amorphous In-Ga-Zn oxide (In:Ga:Zn = 1:2:1), Ga atom (bonded to 4 O; 2.78 Å from the defect) at an O vacancy holding two H (charge +2; as one H on metal and a hydroxyl; the missing O was bonded to 2 Ga and 1 Zn; nearest metals Ga at 1.6 Å, Zn at 2.7 Å, Ga at 2.8 Å, Ga at 2.8 Å and Ga at 3.1 Å) by LAK on r²SCAN geometries (remark: such values missed their lab check; a learned potential made the glass) → NQCC C_Q for Ga-71 -10.0 MHz
hexagonal La₂O₃, interstitial H atom paired with an Y atom occupying a La lattice site, charge 0, spin 1/2, about Cs symmetry, nucleus: La with 7 O at 2.36 to 2.76 Å, 4.81 Å from the atom with the most spin, mean of 2 alike by HSE06 (remark: this charge is never the stable one) → Voronoi spin population of the atom 0.004 electrons, integrated p spin density inside the atomic PAW sphere 0.001 electrons, N_d↑ − N_d↓ in the atom's PAW sphere 0.001 electrons, atomic f spin population ρ_f (PAW sphere) 0.001 electrons